Calculated properties

| compound | space group | system | method | remark | result |
|---|---|---|---|---|---|
| layered hexagonal (held flat) AlN with Sc on 50% of the cation sites | - | clamped to the wurtzite phase's (0001) plane at -2% biaxial strain, one quasi-random Al24Sc24N48 cell | r2SCAN+rVV10 | - | volume per cation site 21.61 Å³; c/a ratio 1.368; mean in-plane stress (positive if tensile) -26.6 GPa |
| 4H-carborundum | - | interstitial Au (Au_{i}), under the most favourable growth conditions for the dopant, Δμ_Au = 0 eV relative to the elemental phase | r2SCAN with HSE06 band edges | a lower state may be missing; the guest may have taken a host atom's site; not checked against measurements | formation energy with Fermi level at valence band top (charge +2) 7.59 eV |
| N-adsorbed NiAl(110) (θ = 17.3 N/nm², initially adsorbate-free surface) | - | reaction NH3(g) → N(surface) + 3/2 H2(g), surface unit cell of 0.92 nm² | r2SCAN+rVV10 | this method missed its lab check; a rebuilt layer, which a real surface needn't reach | mean reaction energy (from zero up to this coverage) 0.40 eV |
| Ru2Si | Pnma | 0.2 at.% excess Ru | r2SCAN + transition-state theory with r2SCAN vibrations | this method missed its lab check on diffusion in compounds; a lower path may exist | Arrhenius activation energy at 300 °C of the net-transport (not tracer) diffusivity of whole formula units (along c) 4.57 eV; log10 of the net-transport (not tracer) diffusivity of whole formula units in cm²/s at 100 °C (along c) -58.9; log10 of the net-transport (not tracer) diffusivity of whole formula units in cm²/s at 300 °C (along c) -37.5; log10 of the net-transport (not tracer) diffusivity of whole formula units in cm²/s at 400 °C (along c) -31.5; prefactor of the net-transport (not tracer) diffusivity of whole formula units (along c) 500 cm²/s; activation volume of the net-transport (not tracer) diffusivity of whole formula units (along c) 0.57 atomic volumes |
| hydroxylated monoclinic ZrO2(-111), with 4.5 bridging OH per nm² | - | reaction O-H* + Hf(NMe2)4 → O-Hf(NMe2)3* + HNMe2 (Hf(NMe2)4 = tetrakis(dimethylamido)hafnium) at a full inhibitor layer of bis(dimethylamino)dimethylsilane (bound by SiMe2(NMe2)2 + H* → SiC4H12N* + C2H7N; 2.3 per nm²), 1.33 nm² cell, gas at 10 Pa | transition-state theory on r2SCAN+rVV10 | not checked against measurements; from a constrained structure, not a true saddle; the final products' energy is unknown; the reference layer relaxed to a lower form; with estimated vibrations | log10 of the net rate per site in s⁻¹, ignoring competing reactions (150 °C) -64.2; log10 of the net rate per site in s⁻¹, ignoring competing reactions (250 °C) -53.5; log10 of the net rate per site in s⁻¹, ignoring competing reactions (350 °C) -46.2 |
| amorphous SiO2 with one OH group to six Si (modelled as Si36O75H6) | - | one CO2 molecule, at one cell's lowest site, centred 3.02 Å from the nearest atom of the undisturbed glass, closest contact O to O 2.83 Å | r2SCAN on r2SCAN+rVV10 geometries | not checked against measurements; the glass is a bond-switching model | solution energy (from the free gas, negative if bound) -0.06 eV |
| single Cu adatom on Co(0001) with Zr in a quarter of its top layer | - | - | RPBE | not checked against measurements; the added element's arrangement is assumed | hopping diffusion barrier in the easiest direction 0.583 eV |
| gas-phase dissociation Me2S → SMe + CH3 | - | parent molecule: dimethyl sulfide | B2GP-PLYP-D3(BJ)//ωB97X-D3(BJ) | not checked against measurements | bond dissociation energy at 0 K 2.98 eV |
| the first transition state in the aqueous cleavage of the Hf-O bond of Hf(OH)3-OSi(OH)3 (a cluster model of a silicate of Hf) by HF | - | 3 further explicit waters, etchant at 1 mol/L, a path on which the metal first binds the new group; at this point: Hf-F forms | ωB97M-V/SMD//B3LYP-D4 | - | Hf-O Wiberg bond order (bond to the leaving group) 0.77; intrinsic atomic orbital charge on the central Hf 1.83 e; intrinsic atomic orbital charge on the leaving O -0.97 e; Hf-F Wiberg bond order (forming bond) 0.07 |
| Br2 adsorption complex on clean Cu(111) | - | coverage 1.14 per nm², reacted: split into 2 × Br (on Cu), 1 Br-Br bond opened | rev-vdW-DF2 | - | shortest bond from adsorbate Br to surface Cu 2.51 Å |
| gas-phase reaction Zn(N(CH3)2)(C2H5) → ZnH(C2H5) + CH3NCH2 | - | - | optB88-vdW//PBE0-D3(BJ) | not checked against measurements | reaction enthalpy at 298 K 95.5 kJ/mol |
| the aqueous oxidation of the Si-Si bond of SiH(SiH3)2-SiH3 (a cluster model of silicon) by H2O2 with NH3 | - | 3 further explicit waters, etchant at 1 mol/L, its parts already together, multistep oxidation | r2SCAN-D4/SMD//B3LYP-D4 | this method missed its lab check | Gibbs energy of the reactant complex relative to the separated reactants (25 °C) 29.1 kJ/mol; Gibbs energy of the first transition state relative to the separated reactants (Si-O forms, 25 °C) 51.4 kJ/mol; Gibbs energy of the intermediate relative to the separated reactants (with the bond whole, 25 °C) 39.7 kJ/mol; Gibbs energy of the second transition state relative to the separated reactants (Si-O forms, Si-Si breaks, O-O breaks and H transfer, 25 °C) 43.3 kJ/mol; Gibbs energy of the product complex relative to the separated reactants (25 °C) -448.1 kJ/mol |
| magnesium monoxide | - | Zr substituting for Mg (Zr_{Mg}), lowest-energy structure taken separately for each charge | HSE06 | the supercell may bias an open shell's anisotropy; not checked against measurements | change in formation energy at a hydrostatic volume change of -1.5% (charge 0) 165 meV; change in formation energy at a hydrostatic volume change of +1.5% (charge 0) -158 meV; change in formation energy at -2% biaxial strain in the (001) plane in the most favourable orientation (charge 0) 273 meV; change in formation energy at +2% biaxial strain in the (001) plane in the most favourable orientation (charge 0) -286 meV; change in formation energy at -1% strain under uniaxial stress along [110] in the most favourable orientation (charge 0) 57 meV; change in formation energy at +1% strain under uniaxial stress along [110] in the most favourable orientation (charge 0) -82 meV |
| the gas-phase reaction [BCl2(NH2)]2 → 2 BCl2(NH2) | - | - | ωB97M-V//PBE0-D3(BJ) | not checked against measurements | dissociation enthalpy at 298 K 66.5 kJ/mol; Gibbs energy of reaction at 298 K and 1 bar 6 kJ/mol; Gibbs energy of reaction at 500 K and 1 bar -37 kJ/mol; Gibbs energy of reaction at 700 K and 1 bar -79 kJ/mol |
| alpha-quartz silicon(IV) oxide | P3_221 | vacancy–B defect pair (v_{O}–B_{Si}), total spin moment of 0 μB in the +1 charge state and 1 μB in the 0 charge state, with a metastable structure in the 0 charge state | HISS | such values missed their lab check | vertical photoionization energy (electron release from charge 0) 6.18 eV; vertical emission energy if radiative (hole capture at charge 0) 2.79 eV |
| alpha-aluminium oxide | - | N substituting for O (N_{O}) | r2SCAN with HSE06 band edges | such peaks were too low in GaN; this method missed its lab check on levels | emission peak if radiative (electron capture at charge 0) 3.59 eV |
| gas-phase reaction W(NtBu)2(NMe2)2 + NH3 → W(NtBu)2(NH2)(NMe2) + HNMe2 | - | - | r2SCAN-D4//PBE0-D3(BJ) | not checked against measurements; the barrier from the reactants' complex may be much higher | activation enthalpy at 298 K (one step, from separated reactants) 40.4 kJ/mol |
| β-Si3N4 | P63/m | interstitial Ir, net spin 1 μB at charge -2 and 0 μB at charge -3, in a metastable form at charge -2 | r2SCAN + one-dimensional multiphonon theory with HSE06 coupling | one charge is never the lowest (negative U); the carrier changes its orbital on the way; from an extrapolated curve; other routes probably dominate; such values missed their lab check badly, and real capture can be far faster | direct multiphonon capture cross-section at 300 K (hole capture at charge -3) 2.9e-22 cm² |
| isolated slab with 6 metal-atom layers built from bulk ferroelectric Pca21 Hf0.5Zr0.5O2 in the (010) orientation | - | polar c axis, layer-by-layer Hf/Zr ordering, 1 adsorbed HCl per face per 27 Å² surface unit cell | LDA on r2SCAN+rVV10 geometries | not checked against measurements | surface energy (mean of both faces, relative to the crystal and free HCl at 0 K) 0.6 J/m2; energy relative to the bulk monoclinic (P21/c) phase and free HCl at 0 K 212.1 meV per cation; energy of the crystal that it was cut from relative to the bulk monoclinic (P21/c) phase 43.3 meV per cation; energy change from the bare film (per HCl taken up, negative if favorable) -2.343 eV |
| Ru(10-10) slab with a single S-for-Ru substitution at 4.6 Å depth | - | - | rev-vdW-DF2 | - | height of S above the clean surface's top atoms -4.59 Å; displacement of S from the lattice site 0.45 Å; distance from S to the nearest Ru 2.33 Å; Bader charge of S -0.43 e; largest displacement of a host atom 0.06 Å |
| hydrogen-passivated Si(100)-2×1 surface with one hydrogen atom on each dimer atom | - | etch step (*O)(*Si)(*SiH)SiH + HCl(g) → (*O)(*SiH)SiHCl + *SiH (HCl breaking the Si-Si back bond; O inserted in one of its back bonds), 1.18 nm² supercell | r2SCAN+rVV10 | - | length of the new Si-Cl bond in the product 2.06 Å; length of the new Si-H bond in the product 1.47 Å |
| gas-phase reaction WCl2(OiPr)4 → WCl(OiPr)4 + Cl | - | - | a collision-limit estimate on PBE0-D3(BJ) | not checked against measurements | log10 of an upper bound on the high-pressure rate constant in s⁻¹ (200 °C) -19.0; log10 of an upper bound on the high-pressure rate constant in s⁻¹ (300 °C) -12.7; log10 of an upper bound on the high-pressure rate constant in s⁻¹ (400 °C) -8.3 |
| gaseous MoCl4Br | - | name: bromotetrachloromolybdenum | r2SCAN-D4//ωB97X-D3(BJ) | not checked against measurements | vertical ionization energy 8.77 eV; adiabatic ionization energy 8.81 eV; vertical electron affinity 3.45 eV; adiabatic electron affinity 3.91 eV; anion vertical detachment energy 3.92 eV |
| zinc blende GaN with compensating vacancies on 4.17% of the cation sites and compensating vacancies on 4.17% of the N sites | - | stress-free, Ga46N46 cell | r2SCAN | not checked against measurements | energy relative to the wurtzite phase 28.2 meV per formula unit |